## SrCu2AlS4 (strontium copper aluminum sulfide) in I-42m
r2SCAN results
average Sr Bader charge: 1.55 e
average Cu Bader charge: 0.61 e
average Al Bader charge: 2.35 e
average S Bader charge: -1.28 e

## RbPb2YCl8 (rubidium lead yttrium chloride) in P2/m
r2SCAN+rVV10 results
mean Bader atomic volume of rubidium: 27.0 Å3
mean Bader atomic volume of lead: 25.2 Å3
mean Bader atomic volume of yttrium: 14.1 Å3
mean Bader atomic volume of chlorine: 34.8 Å3

## Ag3SnSe4 (silver tin selenide) in I-42m
r2SCAN+rVV10 results
elastic constant C11: 60.7 GPa
elastic constant C12: 52.3 GPa
elastic constant C13: 52.3 GPa
elastic constant C33: 62.7 GPa
elastic constant C44: 13.8 GPa
elastic constant C66: 15.1 GPa

## Pu6P5Cl in C2/m
r2SCAN results
modulus of the Pu atomic spin moment with SO coupling: 4.52 μ_B
total spin magnetic moment with spin-orbit coupling: 0.20 μB per formula unit

## CsLa2CuSe4 (cesium lanthanum copper selenide) in Cmcm
r2SCAN+rVV10 shifted to the HSE06 gap results
calculated onset energy in excess of the band gap Eg: 1.14 eV
direct absorption onset at α = 10 μm⁻¹: 3.21 eV
direct-transition absorption coefficient α(589 nm): 0.50 per μm
ideal PCE at 0.5 μm absorber thickness (direct transitions only): 10.2 %

## NaTl2Br3 (sodium thallium bromide) in Immm
r2SCAN+rVV10 results
effective hole mass parallel to b: 0.49 mₑ
hole effective mass along c: 0.66 mₑ
mh* (∥ a): 1.8 mₑ

## Fe6Ni5Zn in Cmmm
r2SCAN results
volume: 11.4 Å3/atom

## CdN2H6Cl2 in C2/m
r2SCAN+rVV10 results
effective mass of electrons: 0.39 mₑ

## Ca3In12Ga intermetallic in P4/mmm
r2SCAN results
hyperbolic bandwidth: 0.00 eV
⟨ε2^inter⟩ (800–2500 nm): 88

## Ta3Mo5 intermetallic in P2/m
r2SCAN results
unscreened Drude plasma frequency ħω_p: 6.16 eV
minimum principal-axis bare plasma energy ħω_p,min: 5.78 eV
position of the lowest plasmon resonance: 10.91 eV
localized surface plasmon resonance quality factor −ε1/ε2 at 633 nm: 0.06
solar-weighted absorptance of an optically thick sample: 35 %
visible light transmittance of a 10 nm film: 17 %

## TlKSeO4 in Cmcm
r2SCAN results
ΔEf: -1.22 eV atom⁻¹

## Na2TlNbSe4 (sodium thallium niobium selenide) in Fmm2
r2SCAN + SOC results
SOC-induced split-off energy of the valence band: 0.21 eV
VB spin splitting: 11 meV
coefficient α of the SOC-induced valence-band spin splitting: 0.21 eV Å
spin splitting ΔCB: 0.00 meV